gaseous Ru(OMe)2 (name: dimethoxoruthenium) was studied in B2GP-PLYP-D3(BJ)//ωB97X-D3(BJ) (remark: not checked against measurements), where its VIE equals 8.17 eV, its vertical electron affinity (VEA) equals 1.36 eV, its adiabatic electron affinity (EA_a) equals 1.50 eV and its VDE (anion) equals 1.64 eV.

gaseous SiF2(NH2)2 (name: diaminodifluorosilane) was studied in B2GP-PLYP-D3(BJ)//ωB97X-D3(BJ) (remark: not checked against measurements), where its VIE equals 10.71 eV and its adiabatic IP equals 9.68 eV.